Calculated properties

Hf₄Ir₇Si₆ (space group Im3̄m, cubic)
functional: DFT-r2SCAN
ratio of absorption cross-section to particle volume for a small sphere suspended in water at wavelengths of 400 to 700 nm: 6.2 μm²/μm³
ratio of absorption cross-section to particle volume for a small sphere suspended in water at wavelengths of 700 to 1350 nm: 1.2 μm²/μm³

Hf2Zr6Pd3Ag (space group P4/mmm)
functional: DFT-r2SCAN
ratio of absorption cross-section to particle volume for a small sphere suspended in water at wavelengths of 400 to 700 nm: 13 μm²/μm³
ratio of absorption cross-section to particle volume for a small sphere suspended in water at wavelengths of 700 to 1350 nm: 4.1 μm²/μm³